AuNa2H5 [#107] by DFT (r2SCAN) -> volume 12 Å³/atom